First-principles data

Task: estimate the LAK result for Au6InSn [#123].
Answer: V/N 20.5 A^3/atom

Task: estimate the DFT (PBEsol) result for Ge2Si3C5 [R3m].
Answer: V/N 11.4 A^3/atom